1. VSi2 [Pnma]: optB88-vdW calculated E_gap 0.00 eV; vs measured: VSi2 (P6222): band gap 0 eV (a metal, no gap)
2. hexagonal Rb2MnF6, FM: evGW0@r²SCAN calculated E_gap 8.05 eV